DFT results

compound; system; theory; remark; energy change on moving the solute from a substitutional site in bulk Cu to the segregation site [eV]
indium at the Σ5 (210)[001] symmetric tilt grain boundary in fcc copper; replacing copper 2.6 Å from the grain-boundary plane, one solute atom for every 0.86 nm²; r2SCAN meta-GGA; this method missed its lab check; -0.14